Relaxed structures from a DFT study of the As vacancy at the As core of the Frank partial of vacancy type in GaAs (F-43m)

They can include metastable forms and reference structures, such as a clean host or a free molecule. Learned potentials proposed many of the starting structures, and made any amorphous part.

The defect in the dipole's cell (As307Ga308, charge +1), relaxed in r2SCAN:
615
Lattice="21.3215 -21.2769 -1.8854 20.0624 21.2769 1.9412 0 0 16.0337" pbc="T T T"
Ga 26.287 -11.043 0.033
As 26.291 -8.585 0.032
Ga 21.705 -7.758 0.049
Ga 28.539 -7.619 0.009
As 33.074 -7.466 0.034
Ga 7.903 -6.573 0.045
As 21.711 -5.312 0.044
As 28.511 -5.209 0.019
Ga 24.012 -4.544 0.034
As 7.997 -4.089 0.032
Ga 30.558 -3.887 0.032
Ga 10.377 -3.465 -0.007
Ga 3.361 -2.953 0.037
As 24.108 -2.11 0.028
Ga 29.543 -1.698 0.031
Ga 19.557 -1.18 0.048
Ga 26.37 -1.22 0.018
Ga 13.07 -0.264 -0.006
As 19.104 -18.345 0.095
Ga 21.491 -17.583 0.1
As 21.581 -15.12 0.078
Ga 23.938 -14.341 0.068
Ga 16.947 -14.102 0.08
As 23.968 -11.877 0.053
As 17 -11.635 0.072
Ga 19.35 -10.952 0.066
Ga 12.434 -10.388 0.081
As 19.381 -8.502 0.059
As 12.449 -7.929 0.095
Ga 14.824 -7.38 0.06
Ga 35.278 -6.272 0.052
As 14.858 -4.948 0.053
Ga 17.206 -4.32 0.052
As 35.284 -3.743 0.05
Ga 37.643 -2.857 0.057
As 17.242 -1.905 0.065
As 3.503 -0.469 0.053
As 37.711 -0.359 0.052
Ga 9.461 7.561 1.801
As 14.091 7.596 1.922
As 9.532 10.021 1.878
As 16.306 10.997 1.949
Ga 11.688 11.318 1.916
Ga 27.455 -14.29 2.05
As 27.473 -11.789 2.046
Ga 29.689 -10.634 2.022
As 29.763 -8.169 2.031
Ga 25.152 -7.771 2.038
Ga 31.895 -6.797 2.042
As 25.152 -5.32 2.036
Ga 27.41 -4.39 2.021
As 31.892 -4.279 2.036
Ga 13.753 -4.028 2.033
As 4.524 -3.823 2.035
Ga 6.915 -3.136 2.033
Ga 34.061 -2.941 2.047
As 20.691 -2.019 2.045
As 27.733 -1.959 2.024
As 13.696 -1.62 2.041
Ga 22.999 -1.247 2.035
As 7.19 -0.629 2.03
As 34.069 -0.309 2.042
Ga 4.823 0.322 2.029
Ga 31.879 0.992 2.028
As 22.984 1.18 2.032
As 16.138 1.313 2.013
Ga 25.292 1.958 2.022
Ga 18.426 2.066 2.019
As 4.965 2.823 2.025
As 32.155 3.479 2.02
Ga 7.372 3.609 2.05
Ga 34.542 4.032 2.026
As 25.298 4.367 2.017
As 18.513 4.495 2.045
Ga 27.645 4.937 2.015
Ga 20.802 5.295 2.016
As 7.35 6.184 1.954
As 34.649 6.522 2.016
As 27.721 7.373 2.003
As 20.836 7.735 1.991
Ga 30.104 7.876 2.008
Ga 16.325 8.55 1.96
Ga 23.152 8.489 1.992
As 30.124 10.338 2.001
As 23.195 10.935 1.982
Ga 25.537 11.636 1.989
Ga 18.608 11.851 1.964
As 25.593 14.089 1.981
As 18.639 14.31 1.956
Ga 20.979 15.101 1.968
As 21.05 17.562 1.962
As 22.677 -18.409 2.11
Ga 17.937 -17.494 2.098
As 25.115 -15.149 2.076
As 18.06 -15.013 2.084
Ga 20.423 -14.282 2.082
As 20.479 -11.818 2.069
As 13.545 -11.326 2.074
Ga 22.816 -11.05 2.059
Ga 15.903 -10.714 2.076
As 22.843 -8.591 2.051
As 15.925 -8.261 2.073
Ga 18.277 -7.623 2.063
As 8.97 -7.534 2.056
Ga 11.322 -6.924 2.067
As 18.298 -5.186 2.061
Ga 20.615 -4.455 2.05
As 11.351 -4.435 2.082
Ga 16.086 -1.079 2.082
Ga 38.953 0.451 2.055
Ga 13.947 5.194 2.14
As 11.536 4.725 2.622
As 12.614 1.56 3.158
As 10.836 6.89 3.68
Ga 12.902 8.253 3.903
As 12.899 10.691 3.923
As 15.153 14.237 3.943
As 17.507 17.592 3.95
Ga 26.276 -11.043 4.05
As 26.285 -8.583 4.045
As 12.449 -7.916 4.048
Ga 28.518 -7.588 4.027
As 33.081 -7.481 4.042
As 28.501 -5.188 4.032
Ga 24.018 -4.547 4.042
Ga 30.56 -3.885 4.038
As 35.285 -3.745 4.049
Ga 3.363 -2.954 4.031
As 24.111 -2.112 4.04
Ga 29.547 -1.698 4.019
Ga 19.564 -1.17 4.041
Ga 26.374 -1.225 4.037
As 3.508 -0.472 4.009
Ga 1.166 0.394 4.002
As 30.537 0.501 4.037
Ga 35.362 0.512 4.039
As 26.402 1.156 4.033
As 19.519 1.26 4.049
Ga 21.827 2.017 4.022
Ga 14.875 2.077 3.956
As 35.615 3.047 4.035
Ga 3.745 3.65 4.009
As 28.734 4.128 4.039
As 21.9 4.452 4.028
Ga 31.125 4.484 4.037
Ga 24.211 5.198 4.033
Ga 17.404 5.32 4.046
As 31.207 6.947 4.018
Ga 33.576 7.486 4.022
As 24.266 7.63 3.997
As 17.428 7.758 3.988
Ga 26.609 8.292 3.985
Ga 19.723 8.577 3.997
As 26.645 10.729 3.987
As 19.748 11.027 3.975
Ga 29.021 11.277 4
Ga 15.134 11.756 3.951
Ga 22.074 11.8 3.983
As 22.127 14.257 3.974
Ga 24.482 14.984 3.985
Ga 17.47 15.122 3.957
Ga 19.876 18.397 3.961
As 19.972 20.874 3.954
As 19.105 -18.347 4.107
Ga 21.493 -17.588 4.114
As 21.579 -15.124 4.09
Ga 23.935 -14.346 4.082
Ga 16.945 -14.107 4.086
As 23.962 -11.881 4.066
As 17.001 -11.64 4.077
Ga 19.35 -10.954 4.073
Ga 12.439 -10.375 4.062
As 19.383 -8.503 4.066
Ga 21.708 -7.76 4.056
Ga 14.815 -7.343 4.072
Ga 7.865 -6.611 4.062
Ga 35.281 -6.275 4.057
As 21.717 -5.314 4.051
As 14.835 -4.898 4.064
Ga 17.196 -4.324 4.067
As 7.912 -4.14 4.066
Ga 37.643 -2.856 4.064
As 17.255 -1.907 4.059
Ga 12.69 -0.634 4.107
As 37.711 -0.358 4.057
As 8.541 2.62 4.083
As 15.145 4.47 4.098
Ga 10.282 -3.605 4.185
Ga 8.24 0.121 4.168
Ga 11.028 3.009 4.315
As 10.357 -1.189 4.822
Ga 28.617 1.834 4.791
Ga 9.557 7.313 5.808
As 9.6 9.866 5.842
As 7.342 6.145 5.917
As 13.99 7.514 5.948
Ga 11.69 11.292 5.927
As 27.488 -11.805 6.043
Ga 29.717 -10.673 5.963
As 29.776 -8.194 6.006
Ga 25.152 -7.766 6.049
Ga 31.897 -6.797 6.04
As 25.156 -5.315 6.046
Ga 27.413 -4.383 6.04
As 31.893 -4.277 6.043
As 4.473 -3.844 6.047
As 20.671 -2.028 6.05
As 27.754 -1.954 6.036
Ga 22.981 -1.257 6.041
Ga 4.663 0.34 6.045
Ga 31.937 0.872 6.039
As 22.931 1.171 6.023
Ga 25.214 1.918 6.019
Ga 18.352 2.102 6.043
As 4.942 2.822 6.017
As 32.152 3.417 6.03
Ga 7.363 3.599 6.042
Ga 34.527 4.023 6.037
As 25.334 4.349 6.02
Ga 27.668 5.07 6.02
Ga 20.798 5.291 6.036
As 34.646 6.515 6.029
As 27.706 7.471 6.009
As 20.852 7.733 5.998
Ga 30.106 7.896 6.015
Ga 16.246 8.506 5.983
Ga 23.164 8.487 6.001
As 30.13 10.354 6.007
As 23.189 10.929 5.99
As 16.285 10.97 5.964
Ga 25.534 11.6 5.998
Ga 18.593 11.84 5.975
As 25.568 14.052 5.993
As 18.632 14.303 5.965
Ga 20.974 15.098 5.973
As 21.051 17.56 5.965
As 22.687 -18.408 6.124
Ga 17.935 -17.493 6.106
As 25.133 -15.15 6.085
As 18.058 -15.013 6.093
Ga 20.42 -14.283 6.09
Ga 27.49 -14.312 6.06
As 20.478 -11.819 6.077
As 13.533 -11.304 6.081
Ga 22.814 -11.049 6.068
Ga 15.898 -10.721 6.076
As 22.844 -8.59 6.06
As 15.921 -8.272 6.065
As 8.974 -7.558 6.064
Ga 18.273 -7.632 6.069
Ga 11.36 -7.073 6.082
As 18.295 -5.197 6.065
As 11.411 -4.646 6.09
Ga 20.61 -4.463 6.053
Ga 13.744 -3.981 6.075
Ga 6.84 -3.156 6.072
Ga 34.077 -2.959 6.055
As 13.837 -1.536 6.093
Ga 16.19 -1.022 6.065
As 6.92 -0.631 6.104
As 34.128 -0.34 6.051
Ga 38.962 0.448 6.064
As 16.012 1.38 6.065
As 18.497 4.528 6.068
Ga 13.894 5.064 6.09
As 12.082 3.454 6.444
As 10.381 -1.175 7.348
Ga 28.614 1.836 7.264
As 10.701 6.858 7.873
Ga 12.827 8.191 7.949
As 12.877 10.655 7.942
Ga 26.288 -11.043 8.05
As 26.293 -8.585 8.049
Ga 28.541 -7.62 8.025
As 28.513 -5.209 8.036
Ga 24.016 -4.545 8.047
Ga 30.56 -3.888 8.048
Ga 10.282 -3.601 7.996
As 24.118 -2.111 8.038
Ga 29.548 -1.698 8.047
Ga 26.377 -1.219 8.029
Ga 8.333 0.214 7.982
Ga 1.161 0.396 8.046
As 30.531 0.503 8.036
As 26.397 1.162 8.015
As 19.558 1.258 8.015
Ga 21.857 2.016 8.031
As 35.615 3.044 8.042
Ga 3.764 3.65 8.02
As 28.73 4.132 8.008
As 21.915 4.451 8.034
Ga 31.123 4.486 8.017
Ga 24.22 5.196 8.01
As 31.206 6.948 8.018
Ga 33.57 7.502 8.027
As 24.265 7.627 8.011
As 17.445 7.774 7.985
Ga 26.606 8.284 8.032
Ga 19.737 8.583 7.992
As 26.637 10.717 8.013
As 19.75 11.03 7.982
Ga 29.011 11.263 8.012
Ga 15.114 11.748 7.96
Ga 22.073 11.797 7.991
As 15.147 14.235 7.954
As 22.114 14.249 7.983
Ga 24.462 14.966 7.991
Ga 17.467 15.123 7.965
As 17.509 17.595 7.958
Ga 19.884 18.4 7.968
As 19.997 20.878 7.963
As 19.103 -18.346 8.113
Ga 21.491 -17.584 8.119
As 21.581 -15.121 8.095
Ga 23.938 -14.341 8.084
Ga 16.945 -14.102 8.095
As 23.969 -11.878 8.07
As 16.999 -11.635 8.083
Ga 19.35 -10.956 8.08
Ga 12.43 -10.389 8.099
As 19.384 -8.507 8.07
As 12.444 -7.932 8.112
Ga 21.707 -7.761 8.063
As 33.075 -7.465 8.054
Ga 14.816 -7.378 8.066
Ga 7.866 -6.627 8.065
Ga 35.28 -6.272 8.072
As 21.717 -5.315 8.055
As 14.845 -4.945 8.053
Ga 17.195 -4.328 8.066
As 7.919 -4.16 8.056
As 35.285 -3.743 8.069
Ga 3.358 -2.953 8.055
Ga 37.645 -2.857 8.075
As 17.249 -1.909 8.073
Ga 19.564 -1.173 8.061
Ga 12.711 -0.585 8.081
As 3.498 -0.469 8.075
As 37.713 -0.359 8.071
Ga 35.363 0.51 8.064
As 8.577 2.824 8.07
As 15.107 4.519 8.133
Ga 17.382 5.344 8.081
Ga 14.954 2.109 8.185
Ga 10.719 4.356 8.229
As 12.604 1.746 8.855
Ga 9.463 7.57 9.822
As 9.532 10.027 9.902
Ga 11.69 11.319 9.939
Ga 29.686 -10.63 10.043
Ga 27.41 -4.389 10.038
As 20.709 -2.024 10.046
As 27.733 -1.957 10.041
Ga 23.012 -1.248 10.043
Ga 31.877 0.993 10.045
As 22.994 1.18 10.035
Ga 25.299 1.957 10.033
Ga 18.527 2.088 10.048
As 4.967 2.82 10.043
As 32.153 3.48 10.037
Ga 34.54 4.033 10.043
As 25.295 4.366 10.035
Ga 27.643 4.936 10.033
Ga 20.819 5.302 10.04
As 7.354 6.185 9.969
As 34.647 6.523 10.033
As 27.72 7.371 10.021
As 14.088 7.643 9.954
As 20.841 7.741 10.009
Ga 30.101 7.875 10.025
Ga 23.155 8.485 10.012
Ga 16.333 8.573 9.985
As 30.121 10.334 10.018
As 23.186 10.927 10
As 16.308 11.016 9.971
Ga 25.525 11.614 10.007
Ga 18.613 11.862 9.983
As 25.564 14.06 9.998
As 18.64 14.318 9.975
Ga 20.979 15.105 9.986
As 21.049 17.564 9.981
As 22.679 -18.409 10.128
Ga 17.936 -17.493 10.115
As 25.115 -15.149 10.093
As 18.059 -15.012 10.1
Ga 20.422 -14.282 10.099
Ga 27.454 -14.29 10.064
As 20.479 -11.819 10.085
As 27.472 -11.789 10.063
As 13.543 -11.325 10.092
Ga 22.815 -11.05 10.075
Ga 15.901 -10.718 10.087
As 22.842 -8.592 10.067
As 15.925 -8.268 10.078
As 29.762 -8.165 10.052
Ga 25.152 -7.771 10.054
As 8.961 -7.552 10.076
Ga 18.277 -7.633 10.073
Ga 11.31 -6.939 10.09
Ga 31.895 -6.795 10.061
As 25.152 -5.319 10.051
As 18.306 -5.198 10.062
As 11.325 -4.454 10.105
Ga 20.62 -4.46 10.058
As 31.89 -4.277 10.055
Ga 13.738 -4.107 10.065
As 4.512 -3.829 10.057
Ga 6.902 -3.154 10.06
Ga 34.061 -2.94 10.065
As 13.717 -1.714 10.055
Ga 16.094 -1.082 10.067
As 7.184 -0.643 10.063
As 34.067 -0.308 10.059
Ga 4.819 0.319 10.054
Ga 38.954 0.45 10.075
As 16.263 1.31 10.056
Ga 7.373 3.608 10.059
As 18.532 4.518 10.061
Ga 13.98 5.248 10.166
As 11.559 4.739 10.627
As 12.756 1.498 11.396
As 10.838 6.888 11.703
Ga 12.898 8.259 11.944
Ga 28.513 -7.584 12.046
As 17.288 -1.933 12.026
Ga 29.543 -1.696 12.032
Ga 19.589 -1.178 12.04
As 3.514 -0.473 12.036
Ga 1.17 0.394 12.024
Ga 21.871 2.017 12.042
Ga 15.061 2.09 11.997
Ga 3.748 3.65 12.026
As 31.206 6.945 12.035
Ga 33.573 7.488 12.04
As 24.266 7.627 12.018
As 17.433 7.765 12.009
Ga 26.607 8.286 12.005
Ga 19.727 8.581 12.015
As 12.896 10.695 11.953
As 26.64 10.72 12.005
As 19.747 11.029 11.995
Ga 29.015 11.265 12.02
Ga 15.135 11.757 11.977
Ga 22.072 11.799 12.002
As 15.153 14.237 11.966
As 22.122 14.255 11.993
Ga 24.475 14.977 12.004
Ga 17.47 15.122 11.978
As 17.507 17.592 11.97
Ga 19.877 18.396 11.981
As 19.972 20.874 11.977
As 19.105 -18.346 12.123
Ga 21.493 -17.587 12.131
As 21.578 -15.123 12.107
Ga 23.934 -14.345 12.099
Ga 16.944 -14.106 12.102
As 23.96 -11.88 12.083
As 17 -11.64 12.092
Ga 19.349 -10.954 12.089
Ga 26.273 -11.042 12.067
Ga 12.436 -10.375 12.083
As 26.282 -8.582 12.063
As 19.382 -8.504 12.081
As 12.448 -7.916 12.071
Ga 21.707 -7.76 12.071
As 33.078 -7.477 12.063
Ga 14.823 -7.377 12.089
Ga 7.866 -6.611 12.08
Ga 35.28 -6.273 12.078
As 21.716 -5.315 12.065
As 28.497 -5.184 12.051
As 14.854 -4.947 12.079
Ga 24.017 -4.546 12.057
Ga 17.207 -4.345 12.066
As 7.917 -4.138 12.09
Ga 30.556 -3.884 12.057
As 35.284 -3.743 12.068
Ga 3.363 -2.956 12.056
Ga 37.642 -2.855 12.083
As 24.11 -2.111 12.057
Ga 26.373 -1.224 12.054
Ga 12.741 -0.791 12.123
As 37.709 -0.358 12.075
As 30.535 0.502 12.054
Ga 35.36 0.513 12.056
As 26.398 1.157 12.051
As 19.581 1.251 12.068
As 8.56 2.623 12.09
As 35.614 3.047 12.051
As 28.732 4.126 12.057
As 15.159 4.484 12.121
As 21.904 4.451 12.054
Ga 31.123 4.484 12.054
Ga 24.212 5.197 12.056
Ga 17.418 5.331 12.067
Ga 10.284 -3.597 12.23
Ga 8.267 0.125 12.188
Ga 11.044 3.058 12.347
Ga 28.613 1.833 12.811
As 10.394 -1.169 12.872
Ga 9.552 7.315 13.824
As 7.34 6.147 13.932
As 9.598 9.867 13.862
Ga 29.712 -10.67 13.98
As 29.772 -8.191 14.022
Ga 16.239 -1.071 14.028
Ga 25.219 1.917 14.046
As 4.953 2.823 14.032
As 32.151 3.416 14.046
As 25.336 4.348 14.041
Ga 27.668 5.069 14.039
As 34.646 6.514 14.046
As 13.988 7.474 13.974
As 27.707 7.469 14.029
As 20.848 7.728 14.016
Ga 30.106 7.894 14.033
Ga 16.24 8.482 14.008
Ga 23.16 8.485 14.02
As 30.129 10.35 14.027
As 23.187 10.926 14.008
As 16.282 10.952 13.986
Ga 11.686 11.297 13.952
Ga 25.532 11.599 14.015
Ga 18.588 11.83 13.997
As 25.569 14.052 14.011
As 18.63 14.295 13.985
Ga 20.972 15.093 13.994
As 21.05 17.556 13.986
As 22.69 -18.407 14.139
Ga 17.934 -17.492 14.123
As 25.132 -15.149 14.101
As 18.057 -15.011 14.11
Ga 20.419 -14.28 14.108
Ga 27.488 -14.312 14.077
As 20.476 -11.816 14.096
As 27.485 -11.805 14.059
As 13.535 -11.306 14.098
Ga 22.812 -11.047 14.086
Ga 15.901 -10.727 14.097
As 22.84 -8.588 14.078
As 15.925 -8.281 14.091
Ga 25.149 -7.765 14.067
Ga 18.274 -7.631 14.086
As 8.98 -7.549 14.082
Ga 11.362 -7.057 14.106
Ga 31.892 -6.793 14.058
As 25.151 -5.314 14.065
As 18.297 -5.198 14.081
As 11.428 -4.624 14.127
Ga 20.612 -4.463 14.069
Ga 27.408 -4.381 14.059
As 31.89 -4.273 14.061
Ga 13.777 -4.036 14.088
As 4.485 -3.841 14.068
Ga 6.855 -3.141 14.093
Ga 34.076 -2.955 14.072
As 20.669 -2.03 14.068
As 27.749 -1.953 14.057
As 13.903 -1.614 14.096
Ga 22.979 -1.258 14.059
As 6.958 -0.619 14.13
As 34.127 -0.339 14.068
Ga 4.687 0.34 14.066
Ga 38.961 0.449 14.081
Ga 31.935 0.872 14.056
As 22.939 1.169 14.056
As 16.111 1.33 14.058
Ga 18.418 2.092 14.057
Ga 7.375 3.602 14.056
Ga 34.526 4.023 14.054
As 18.487 4.515 14.093
Ga 13.883 5.016 14.127
Ga 20.788 5.288 14.062
As 12.133 3.338 14.504
Ga 28.614 1.834 15.285
As 10.589 -0.982 15.41
As 10.7 6.837 15.882
Ga 8.4 0.231 15.999
As 26.398 1.16 16.042
Ga 3.768 3.651 16.035
As 28.732 4.131 16.026
Ga 31.124 4.485 16.034
Ga 24.219 5.197 16.027
As 31.207 6.947 16.036
Ga 33.571 7.501 16.044
As 24.265 7.628 16.028
As 17.404 7.683 16.004
Ga 12.83 8.175 15.965
Ga 26.607 8.287 16.049
Ga 19.701 8.537 16.009
As 12.876 10.642 15.958
As 26.64 10.722 16.031
As 19.734 10.996 16
Ga 29.014 11.269 16.03
Ga 15.111 11.74 15.977
Ga 22.061 11.782 16.009
As 15.145 14.229 15.971
As 22.113 14.24 16.001
Ga 24.464 14.968 16.01
Ga 17.465 15.119 15.983
As 17.508 17.592 15.976
Ga 19.882 18.399 15.987
As 19.996 20.877 15.981
Ga 1.165 0.397 16.059
As 30.532 0.501 16.054
Ga 35.362 0.511 16.08
As 19.555 1.25 16.056
Ga 14.687 1.781 16.056
Ga 21.851 2.012 16.063
As 8.583 2.842 16.093
As 35.615 3.044 16.058
As 21.914 4.447 16.054
Ga 17.284 5.22 16.11
Ga 10.735 4.347 16.237
As 14.993 4.278 16.167
